First-principles data

Calculations on a surface Ga atom (bonded to 3 O, and to C of the adsorbate; 1.9 Å below the adsorbate-free surface's top heavy atom) beside reacted AlMe3 (split into C2H6Al (on O) and CH3 (on Ga)) on a-InGaZnO4 functionalized with OH at 6.9 groups/nm² (adsorbed at an areal density of 0.86/nm²) with r2SCAN+rVV10 (remark: one small patch, and a learned potential made the glass; the surface is metastable, as it has a lower form; other products may be lower) yield a shortest bond length Ga-O of 1.86 Å, a longest bond length Ga-O of 1.91 Å and a bond length Ga-C (to the adsorbate) of 1.95 Å.